{"formula": "TaSn2S3TeSe2", "sg": "Cm", "xc": "r²SCAN+D3(BJ)", "density ρ [g cm⁻³]": 5.839, "mean NN distance [Å]": 2.594, "unit-cell parameter a [Å]": 14.10, "lattice parameter b [Å]": 3.615, "length of lattice vector c [Å]": 9.240, "∠(a, c) of the conventional cell [deg]": 104.9}
{"formula": "Rh4LiSn7", "sg": "C2/m, monoclinic", "case": "close pair", "xc": "HSE06 hybrid DFT", "DOS within ~0.4 eV of EF [states/eV per atom]": 0.367}
{"formula": "Sr2Au3Ga4Bi", "sg": "P-4m2, tetragonal", "case": "neutral Ga vacancy (site 2 of 3), 30-atom cell", "xc": "HSE12s", "DOS within ~0.4 eV of EF [states/eV per atom]": 0.367}
{"formula": "ordered KNaS0.5Se0.5", "sg": "P4mm, tetragonal", "case": "neutral K vacancy (13-fold site), 24-atom cell", "xc": "HISS", "calculated widest DOS gap near the Fermi level EF [eV]": 3.248, "calculated E_gap (HOMO-LUMO) [eV]": 0.000, "M_tot per cell [μB]": 1, "maximum local spin moment [μB]": 0.202}
{"formula": "GaAlBi2", "sg": "I-42d", "case": "(110) surface, 9.0 Å film", "xc": "HSE06 hybrid DFT", "electron affinity χ [eV]": 3.56}
{"formula": "V7Si", "sg": "I4/mmm", "case": "(100) surface, 8.4 Å film", "xc": "HSE06 hybrid DFT", "calculated E_gap [eV]": 0.00}
{"formula": "NiRhAgCu3", "sg": "I4/mmm", "xc": "SevenNet-0 (machine-learned potential)", "bulk elastic modulus [GPa]": 154}
{"formula": "CdZn5Te6", "sg": "P3m1", "case": "Sb substituting for Zn (site 4 of 5), 1 in 15", "xc": "HSE06 hybrid DFT", "calculated widest DOS gap near the Fermi level EF [eV]": 1.002, "calculated E_gap (HOMO-LUMO) [eV]": 0.103, "M_tot per cell [μB]": 1, "maximum local spin moment [μB]": 0.417}
{"formula": "YCoGe", "sg": "P4/nmm, tetragonal", "case": "neutral Y vacancy, 24-atom cell", "xc": "DFT (PBEsol)", "DOS within ~0.4 eV of EF [states/eV per atom]": 0.844}
{"formula": "RuNi2Cu2", "sg": "R-3m, rhombohedral", "xc": "rMS-RPBEl", "remark": "doubtful: it includes the strain energy of another functional's geometry", "E_form [eV per atom]": 0.10}
{"formula": "CrRh2Te4", "sg": "C2/m", "case": "(001) surface, 5.9 Å film", "xc": "DFT (PBEsol)", "mean NN distance [Å]": 2.568, "extent of the slab's atomic coordinates along the surface normal [Å]": 5.152, "shortest nearest-neighbor distance [Å]": 2.559}
{"formula": "FeCoSi", "sg": "P-62m, hexagonal", "case": "neutral Fe on the Co site, 27-atom cell, from the pure elements", "xc": "PET-OMat-S (machine-learned potential)", "formation energy E_f [eV]": 0.23}
{"formula": "TaNbMoMn", "sg": "P4mm, tetragonal", "case": "substitutional Fe impurity at the Mn site, 1 in 8", "xc": "r2SCAN meta-GGA", "DOS within ~0.4 eV of EF [states/eV per atom]": 0.620}
{"formula": "delta-WN", "xc": "optPBE-vdW", "DOS within ~0.4 eV of EF [states/eV per atom]": 0.523}
{"formula": "NaAlPH", "sg": "P63mc, hexagonal", "xc": "r2SCAN meta-GGA", "unit-cell parameter a [Å]": 3.858, "length of lattice vector c [Å]": 10.75}
{"formula": "ordered In0.25Ga0.5Al0.25P", "sg": "P3m1, trigonal", "case": "substitutional Tl impurity at the In site, 1 in 4", "xc": "optB88-vdW", "remark": "doubtful: it includes the strain energy of another functional's geometry", "ΔE_sub [eV]": 1.12}
{"formula": "Hf2CSn", "sg": "R3m, rhombohedral", "case": "neutral Hf vacancy (site 2 of 2), 28-atom cell", "xc": "r²SCAN+D3(BJ)-ATM", "DOS within ~0.4 eV of EF [states/eV per atom]": 0.320}
{"formula": "hexagonal GaTe", "case": "substitutional Ag impurity at the Te site, 1 in 16", "xc": "r²SCAN+D3(BJ)", "unit-cell parameter a [Å]": 4.051, "length of lattice vector c [Å]": 16.77, "mean dopant-site bond length (CN = 3) [Å]": 2.593, "ΔV/V (per-atom volumes) [%]": -2.200}
{"formula": "TiCoIr", "sg": "Imma", "xc": "DFT-LDA", "remark": "doubtful: it includes the strain energy of another functional's geometry", "ΔE_mix vs. Fd-3m TiCo2 and Fd-3m TiIr2 [meV atom⁻¹]": -122.5}
{"formula": "Sr2Rh3PdGe4", "sg": "P-4m2", "case": "neutral Rh-on-Ge antisite (site 3 of 3), 30-atom cell, from the pure elements", "xc": "r2SCAN meta-GGA", "formation energy E_f [eV]": 1.84}
{"formula": "ScBr3", "sg": "R-3", "case": "sheet, 2 layers", "xc": "HSE12", "valence band maximum below the vacuum level [eV]": 8.27}
{"formula": "MgHfIr2", "sg": "Fm-3m, cubic", "case": "(110) surface plane, 6.7 Å film", "xc": "r2SCAN meta-GGA", "mean NN distance [Å]": 2.683, "extent of the slab's atomic coordinates along the surface normal [Å]": 5.149, "shortest nearest-neighbor distance [Å]": 2.649}
{"formula": "TaMo", "sg": "P4/nmm, tetragonal", "case": "(100) surface plane, 6.4 Å film", "xc": "vdW-DF3-opt1", "remark": "doubtful", "DOS within ~0.2 eV of EF [states/eV per atom]": 1.131}
{"formula": "Bi2O2S", "sg": "Pnnm", "case": "(001) surface, 5.7 Å film", "xc": "DFT-LDA", "electron affinity χ [eV]": 5.07}
{"formula": "Mn5Si3-type Y5Si3", "case": "substitutional Zr impurity at the Y site (8-fold site), 1 in 20", "xc": "WC", "DOS within ~0.4 eV of EF [states/eV per atom]": 0.718}
{"formula": "Mg2AuAg", "sg": "Fm-3m", "case": "(110) surface, 9.2 Å film", "xc": "SevenNet-l3i5 (machine-learned potential)", "γ_surf [J/m²]": 0.65}
{"formula": "Np2Ni2In", "sg": "P4/mbm, tetragonal", "case": "(100) surface plane, 7.0 Å film", "xc": "HSEsol", "remark": "not the ground state", "calculated E_gap [eV]": 0.00}
{"formula": "HfCo4As2", "sg": "P42/mnm, tetragonal", "case": "(100) surface plane, 10.4 Å film", "xc": "DFT (PBEsol)", "net magnetization [Bohr magnetons per atom]": 0.64}
{"formula": "δ-WC", "case": "substitutional Si impurity at the C site, 12.5% Si", "xc": "HSE12", "DOS within ~0.4 eV of EF [states/eV per atom]": 0.114}
{"formula": "Ca5Y3S8", "sg": "R-3m, rhombohedral", "xc": "DFT (PBEsol)", "DOS within ~0.4 eV of EF [states/eV per atom]": 0.260}
{"formula": "Bi2STeI2", "case": "Br substituting for I (site 2 of 2) in a sheet, 1 in 12", "xc": "vdW-DF-cx", "remark": "doubtful", "valence band maximum below the vacuum level [eV]": 6.23}
{"formula": "Co2Al5", "sg": "P63/mmc, hexagonal", "case": "substitutional Ir impurity at the Co site (12-fold site), 1 in 8", "xc": "SevenNet-l3i5 (machine-learned potential)", "ΔE_sub [eV]": -1.06}